Compound  Space group  System  Method  Remark  Result
gaseous C6H20N4Si (SMILES CN(C)N[Si](C)(C)NN(C)C)  -  from the crystal with space group P-1, 2 formula units per primitive cell  rev-vdW-DF2  -  μ 0.70 D; lowest harmonic wavenumber 8 cm^-1; average Si–N bond length 1.735 angstrom; average Si–C bond length 1.874 angstrom
initially bare amorphous HfO2 slab with 10.0 O/nm² removed and 2 F added in place of each  -  reaction O(surface) + 2 HF(g) → 2 F(surface) + H2O(g), 1.20 nm² surface cell  r2SCAN+rVV10  not checked against measurements; a rebuilt layer, which a real surface needn't reach; one patch of a glass that a learned potential made; the slab may be too thin  mean ΔE_rxn from zero up to this coverage -1.81 eV; incremental reaction energy, averaged from 7.5 per nm² up to this coverage -1.38 eV
reaction Ir(chd)* + O* → Ir(cyclo[CH2CHCHCHCHCH])* + OH* on Ir(111)  -  chd: 1,3-cyclohexadiene  harmonic transition-state theory on r2SCAN+rVV10//rev-vdW-DF2  the same calculation in rev-vdW-DF2 missed its lab check on barriers  log10 of the forward rate coefficient in s⁻¹ per surface site at 200 °C, for unit coverages of the reactants 1.4; log10 of the forward rate coefficient in s⁻¹ per surface site at 300 °C, for unit coverages of the reactants 3.4; log10 of the forward rate coefficient in s⁻¹ per surface site at 400 °C, for unit coverages of the reactants 4.8; log₁₀(k_−1/s⁻¹), reverse step, per site with θ = 1 for each reacting adsorbate, T = 300 °C 4.5
amorphous 3:1:2 indium-gallium-zinc oxide  -  O atom (bonded to 2 In and 1 Ga at 1.86 to 2.23 Å), non-defective cell, melt-quench realization 2  HSE06 on r2SCAN geometries  such values missed their lab check; a learned potential made the glass  C_Q (e²qQ/h) of ¹⁷O 7.00 MHz
fluorine interstitial defect in amorphous In-Ga-Zn oxide of metal composition In:Ga:Zn = 4:2:3  -  site of a twofold-coordinated fluoride anion at charge -1, F–Zn and F–In distances of 2.04 and 2.13 Å respectively, Fermi energy at the conduction band edge, with respect to ½F2  HSE  a learned potential made the glass; not checked against measurements; one site in one model  energy required to form the defect in charge state -1 -2.93 eV
amorphous MoO3 with 4.1 OH/nm² (model of the native oxide on Mo)  -  reaction [C2H3O2]* + HfCl4 → Cl* + [C2H3O2]HfCl3* at a full inhibitor layer of acetic acid (bound by AcOH + OH* → C2H3O2* + H2O; 4.1 per nm²), 1.46 nm² surface unit cell, gas-phase pressure of 10 Pa  transition-state theory on optB88-vdW//r2SCAN+rVV10  not checked against measurements; a lower path may exist; a structure isn't fully relaxed; from a constrained structure, not a true saddle; one patch of a glass that a learned potential made; other bonds change too; the reference layer relaxed to a lower form; with estimated vibrations  Arrhenius activation energy of the reaction from the adsorbed state at 250 °C 0.87 eV; log10(k/s⁻¹) from the adsorbed state at 250 °C 4.7; log10 of the gross forward rate per site in s⁻¹ at 250 °C, not corrected for the reverse reaction 3.0
α-cristobalite SiO2(101) with 4.9 single silanols per nm²  -  reaction O-SiH2(NHtBu)* + H2O + H2O → O-SiH2(OH)* + tBuNH2 + H2O (co-reactant's ligand exchange; following O-H* + SiH2(NHtBu)2 → O-SiH2(NHtBu)* + tBuNH2; the grafted Si is bonded to one O of the surface), 1.63 nm² cell  RPBE//r2SCAN+rVV10  r2SCAN+rVV10 missed its lab check on barriers; a higher saddle may lie on the way; a lower path may exist  transition-state energy relative to the adsorbed state 0.81 eV; transition-state energy relative to the separated reactants 0.22 eV; energy barrier of the reverse surface reaction, from adsorbed products 0.81 eV; ΔE‡_overall, largest rise from any state to a subsequent one, desorption step included 0.81 eV
α-Al2O3  #167  antimony on the aluminum site (Sb_Al), charge -1, spin 1/2, about C3 symmetry, nucleus: Sb with 3 O at 2.08 Å, part of the defect and with the most spin  PBEsol on HSE06 geometries  the isotropic part lacks core polarization; in a test radical the isotropic part was over 25% off the all-electron value  isotropic HFCC a_iso of antimony-121 -62.5 MHz; anisotropic ¹²¹Sb hyperfine constant b (A∥ = a + 2b) 630 MHz
the gas-phase dissociation PGMEA → CH3OCH2CHCH3 + OAc  -  parent molecule: 1-methoxy-2-propyl acetate  B2GP-PLYP-D3(BJ)//ωB97X-D3(BJ)  not checked against measurements  BDE(0 K) 3.74 eV
β-Si3N4(0001), surface coverage 6.0 NH2 nm⁻² and 6.0 NH nm⁻²  -  reaction N-Ta(NMe2)4* + NH3 → N-Ta(NH2)(NMe2)3* + HNMe2 (co-reactant's ligand exchange; following N-H* + Ta(NMe2)5 → N-Ta(NMe2)4* + HNMe2; the grafted Ta is bonded to one NH of the surface), 1.50 nm² surface cell  transition-state theory on RPBE//r2SCAN+rVV10  r2SCAN+rVV10 missed its lab check on barriers  log10 of the reaction rate per free site in s⁻¹ from the gas at 1 Torr and 100 °C -16.4; log10 of the reaction rate per free site in s⁻¹ from the gas at 1 Torr and 200 °C -12.6; log10 of the reaction rate per free site in s⁻¹ from the gas at 1 Torr and 300 °C -10.1; log10 of the reaction rate per free site in s⁻¹ from the gas at 1 Torr and 400 °C -8.3
4H-SiC  P63mc  interstitial C, 4H polytype, charge +1, spin 1/2, about C1 symmetry, nucleus: C with 4 Si at 1.84 to 1.90 Å, 2.79 Å from the atom with the most spin  PBEsol on HSE06 geometries  -  isotropic ¹³C hyperfine coupling constant 22.0 MHz; dipolar ¹³C hyperfine coupling constant T (A∥ = a_iso + 2T) 4.37 MHz; integrated spin magnetization in the atom's Voronoi volume 0.044 electrons
Si(001)-(2×1):H surface with SB steps of the rebonded type, bare only at the reaction site  -  reaction Si3H8(g) → Si2H5* + SiH3* (dissociative adsorption) at the two atoms of the upper terrace's last dimer (bare Si and bare Si), 4.73 nm² surface cell  transition-state theory on HSE06-D3(BJ)//r2SCAN+rVV10 with a CCSD(T) cluster correction  r2SCAN+rVV10 missed its lab check on barriers  log10 of the reaction rate per free site in s⁻¹ from the gas at 1 Torr and 400 °C -1.7; log10 of the reaction rate per free site in s⁻¹ from the gas at 1 Torr and 600 °C -1.1; log10 of the reaction rate per free site in s⁻¹ from the gas at 1 Torr and 800 °C -0.7; log10 of the reaction rate per free site in s⁻¹ from the gas at 1 Torr and 1000 °C -0.4
gas-phase ion-pair formation e⁻ + Ru(cod)(CO)2 → Ru(CO)2⁻ + cod⁺ + e⁻  -  cod: 1,5-cyclooctadiene  ωB97M-V//ωB97X-D3(BJ)  not checked against measurements  thermochemical threshold at 0 K 10.01 eV
molybdenite (MoS2)  #194  carbon on the sulfur site (C_S), 2H stacking, experimental cell dimensions, defect charge 0, trigonal C3v configuration  HSE  -  ⟨d(C–Mo)⟩ over 3 Mo neighbors of the defect C 2.010 angstrom
Σ19 (532)[-111] symmetric tilt grain boundary in CsCl-type RuAl  -  -  r²SCAN  -  minimum Al–Al separation 2.63 angstrom; nearest-neighbor Al-Ru distance (shortest) 2.41 angstrom; minimum Ru–Ru separation 2.51 angstrom
substitutional nitrogen impurity (N_O) in amorphous InGaZnO4  -  for EF at the conduction band minimum and ½N2 and ½O2 reservoirs, at the oxygen site formerly bound to gallium at 1.84 and 1.88 Å and zinc at 2.03 Å  HSE  a learned potential made the glass; not checked against measurements, and a related check on crystals missed; one site in one model  energy required to form the defect in charge state +1 5.68 eV; energy required to form the defect in charge state -1 3.89 eV
gaseous PCl2(OEt)  -  name: dichloro(ethoxy)phosphine  binary-encounter-Bethe (BEB) theory on Hartree-Fock orbitals with an ωB97M-V threshold  not checked against measurements  total ionization cross section at an incident electron energy of 12 eV 0.290 Å²; total ionization cross section at an incident electron energy of 15 eV 1.52 Å²; total ionization cross section at an incident electron energy of 20 eV 4.84 Å²; total ionization cross section at an incident electron energy of 30 eV 9.88 Å²; total ionization cross section at an incident electron energy of 50 eV 14.2 Å²; total ionization cross section at an incident electron energy of 70 eV 15.2 Å²
an adlayer of N(CH3)2 on Si-terminated NbSi2(10-12)  -  1.53 nm² cell  optB88-vdW//rev-vdW-DF2  not checked against measurements; the surface itself rearranges; a forced packing, past saturation  adsorbate formation energy, averaged over all adsorbates at 6.5/nm², with respect to CH4(g), NH3(g) and H2(g) 1.69 eV; adsorbate formation energy, averaged over all adsorbates at 7.2/nm², with respect to CH4(g), NH3(g) and H2(g) 2.10 eV
CH3NCH* → CH2NCH* + H* on the Si-terminated TaSi2(10-12) surface  -  -  RPBE//rev-vdW-DF2  -  ETS − EIS, with the adsorbed reactant as initial state 1.34 eV
the gas-phase reaction CoCp(chd) → CoCp + chd  -  chd: 1,3-cyclohexadiene  a collision-limit estimate on ωB97M-V//PBE0-D3(BJ)  not checked against measurements; unsure, as CCSD(T) disagrees  log10 of the upper-bound first-order rate constant (s⁻¹) in the high-pressure limit at 200 °C -4.1; log10 of the upper-bound first-order rate constant (s⁻¹) in the high-pressure limit at 300 °C 0.1; log10 of the upper-bound first-order rate constant (s⁻¹) in the high-pressure limit at 400 °C 3.1
the reaction SiH2Cl* → SiH2* + Cl* on Si-terminated Mo3Si(110)  -  -  harmonic transition-state theory on optB88-vdW//rev-vdW-DF2  the same calculation in rev-vdW-DF2 missed its lab check on barriers  log₁₀ of the forward rate constant kf (s⁻¹) at 200 °C 10.8; log₁₀ of the forward rate constant kf (s⁻¹) at 300 °C 11.0; log₁₀ of the forward rate constant kf (s⁻¹) at 400 °C 11.2; log₁₀(k_−1/s⁻¹), reverse step, per site with θ = 1 for each reacting adsorbate, T = 300 °C 10.6
clean (0001) surface of ruthenium  -  reaction Hf(NMe2)4 → Hf(NMe2)3* + NMe2* (Hf(NMe2)4 = tetrakis(dimethylamido)hafnium) at a full inhibitor layer of trimethylamine (bound by NMe3 → C3H8N* + ½ H2; 3.2 per nm²), less one molecule per cell,, 1.57 nm² supercell  r2SCAN+rVV10  not checked against measurements; from a constrained structure, not a true saddle; the inhibitors move aside, over an unknown barrier  transition-state energy relative to the separated reactants -0.55 eV; ΔE‡ (from the adsorbed state) 0.54 eV; ΔETS, inhibited minus uninhibited surface, each at its best site 2.65 eV
clean (110) surface of molybdenum  -  reaction HfCl4 → HfCl3* + Cl* at a full inhibitor layer of butanal (bound by butanal → C4H7O* + ½ H2; 5.9 per nm²), 1.54 nm² surface unit cell, gas-phase pressure of 10 Pa  transition-state theory on r2SCAN+rVV10  not checked against measurements; a product has no bond to the surface, and might desorb; from a constrained structure, not a true saddle; includes a rearrangement of the surface; the top may be a constrained point on the way into the layer; with estimated vibrations  log10 of the backward rate constant (s⁻¹) at 250 °C 2.7
anti-post-perovskite V3PN  -  axes a < c < b  r²SCAN  -  lattice parameter a 3.099 angstrom; b-axis lattice constant 9.656 angstrom; cell length c 7.337 angstrom